DFT (r2SCAN) run on Si0.5Ge0.5/Ge(001) heterojunction with an interfacial Ge or Si atom replaced by B, 1.55 x 10^14 cm^-2 (remark: the alloy is an ordered stand-in) finished: dopant segregation energy (interface minus Ge bulk) = 0.02 eV, segregation energy from bulk Si0.5Ge0.5 = -0.12 eV, transfer energy from bulk Ge to bulk Si0.5Ge0.5 = 0.14 eV
DFT (r2SCAN) run on ScGe/ZnO(0001) Schottky contact finished: specific interfacial energy = -5.19 J/m2
r2SCAN+rVV10 run on Pnma GdScO3(110) on R-3m B6O(01-12) finished: ideal work of separation = 2.67 J/m2, shortest interatomic distance across the interface = 1.44 angstrom, interfacial dipole = -2.90 eV
r2SCAN+rVV10 run on Pm-3m SrHg(110) on P42/mnm IrO2(100) finished: ideal work of separation = 2.84 J/m2, shortest interatomic distance across the interface = 2.36 angstrom, ΔΦ (SrHg relative to IrO2) = -3.23 eV
r2SCAN+rVV10 run on HfC(001) covered by AgMg(110) finished: ideal work of separation = 1.71 J/m2, adhesion work (no more than twice the surface energy of the metal) = 1.71 J/m2, wetting angle = 55 °, vertical distance across the interface = 2.38 angstrom
r2SCAN+rVV10 run on FeF2(101)/SnS(100) stack finished: ideal work of separation = 0.35 J/m2, shortest interatomic distance across the interface = 2.78 angstrom, interfacial dipole = 0.05 eV
r2SCAN+rVV10 with HSE06 band edges run on K2PtCl4(201) deposited on c-BN(110) finished: valence-band edge of K2PtCl4 above that of BN = 0.73 eV, conduction-band edge of K2PtCl4 above that of BN = -2.00 eV
DFT (r2SCAN) run on LaPd5/c-BN(110) Schottky contact finished: specific interfacial energy = 3.28 J/m2